r²SCAN run on molybdenite (molybdenum(IV) sulfide) (P6₃/mmc, #194), F(S)-Hᵢ associate, 2H polytype, at the measured lattice, charge 0, Cs symmetry, atom: the defect's H, with 1 Mo and 1 F as neighbours finished: ∠Mo–H–F = 137 deg